DFT results

crystal, space group, method, result
Mg2CdZnTe4, I-4, "the study of doping limits (r2SCAN, against HSE06's band edges)", "p-type Fermi level limit above Ev 0.02 eV; n-type dopability limit below the conduction-band minimum (CBM) 0.17 eV; max(n-type doping limit below CBM, p-type doping limit above VBM) 0.17 eV"
Hf2N2Te, Immm, "the study of doping limits (r2SCAN, against HSE06's band edges)", p-type Fermi level limit above Ev -0.68 eV; n-type dopability limit below the conduction-band minimum (CBM) -0.12 eV